At the SevenNet-0 (machine-learned potential) level, Ag (Fm-3m) (+1.5% biaxial strain in the (110) plane, other dimensions held) shows an energy relative to the unstrained cell of 4.691 meV/atom and a mean in-plane stress, positive in tension of 2.662 GPa.